* SiOC(CF3)(CHC(CF3)(O)) on Ir(111): RPBE//rev-vdW-DF2 (remark: the same calculation in rev-vdW-DF2 missed its lab check; some starts fell apart, so it may be short-lived) formation energy with respect to gaseous H2O, CH4, SiH4, HF and H2 10.58 eV
* SiH3SiH2 adsorbed on Cl-precovered Mo(110) with 5.3 Cl atoms per nm², slab cell with a surface area of 1.12 nm²: optB88-vdW//rev-vdW-DF2 (remark: the same calculation in rev-vdW-DF2 missed its lab check on clean surfaces; the layer rearranges into a higher form than its reference, and a lower one may exist; an adsorbate has partly split; an adsorbed state may be short-lived) formation energy relative to SiH4(g) and H2(g) -1.55 eV, change in adsorbate binding energy from the clean surface (positive = weakened, negative = strengthened) 0.54 eV
* Ru(CH3C(O)CHC(CH2)O)(acac)2 adsorbed on Ru(0001) precovered with 15.7 Si per nm², 1.59 nm² cell, acac: acetylacetonate: r²SCAN+rVV10//rev-vdW-DF2 (remark: the same calculation in rev-vdW-DF2 missed its lab check on clean surfaces; the search may have missed a lower arrangement of the layer) formation energy relative to Ru(s), CH4(g), H2O(g) and H2(g) 14.89 eV
* Cp adsorbed on Si-terminated CoSi2(111) precovered with 2.0 Co(Cp) per nm², slab cell with a surface area of 1.49 nm²: rev-vdW-DF2 (remark: this method missed its lab check on clean surfaces) formation energy relative to CH4(g) and H2(g) 5.76 eV
* Rh(C2H4)2Cp adsorbed on Rh(111) precovered with 3.8 NH per nm², slab cell with a surface area of 1.57 nm²: optB88-vdW//rev-vdW-DF2 (remark: the same calculation in rev-vdW-DF2 missed its lab check on clean surfaces) formation energy (against Rh(C2H4)2Cp(g)) -0.93 eV, change in adsorbate binding energy from the clean surface (positive = weakened, negative = strengthened) 0.45 eV
* oxygen interstitial in melt-quenched amorphous InGaZnO4 (270 K/ps), incorporated as peroxide when the defect charge is 0, one O forming bonds of 1.91 and 1.98 Å to Zn, the other of 1.91 Å to Ga and 2.16 Å to Zn, Fermi level at the CB minimum, chemical potential set by ½O2: HISS (remark: a learned potential made the glass; not checked against measurements, and a related check on crystals missed; one site in one model) E^f (q = 0) 0.49 eV, E^f (q = -2) -2.52 eV
* SiF2CH3 adsorbed on Ni-terminated δ-Ni2Si(100) (axes b < a < c): r²SCAN+rVV10//rev-vdW-DF2 (remark: the same calculation in rev-vdW-DF2 missed its lab check) formation energy referenced to gas-phase CH4, SiH4, HF and H2 -3.70 eV
* Ru(PF3)2 adsorbed on Ru/Si-terminated CsCl-type RuSi(110): optB88-vdW//rev-vdW-DF2 (remark: the same calculation in rev-vdW-DF2 missed its lab check) formation energy relative to Ru(s), HF(g), PH3(g) and H2(g) -4.85 eV
* interstitial O in amorphous In-Ga-Zn oxide (In:Ga:Zn = 3:1:1), at a site where it rests at charge 0 as a peroxide ion, with O bonded to Ga at 1.97 Å, In at 2.19 Å, and O bonded to Zn at 2.01 Å, In at 2.20 Å, Fermi level at the conduction band minimum, against ½O2: r²SCAN (remark: a learned potential made the glass; not checked against measurements, and a related check on crystals missed; a single hole may be bound too weakly; one site in one model; a lower form of another sort isn't counted) E^f (q = -1) 0.93 eV
* peroxo species hosting self-trapped holes (charge state +2) in amorphous In-Ga-Zn-O (cation composition 1:2:1), on atoms within a few Å of an O site at the top of the valence band, originally bonded to Ga at 1.78 Å, Zn at 1.96 Å, In at 2.02 Å, Fermi level at the conduction band minimum, against the perfect film: r²SCAN (remark: a learned potential made the glass; not checked against measurements, and a related check on crystals missed; one site in one model; includes a lasting rearrangement of the glass) E^f (q = +2) 2.79 eV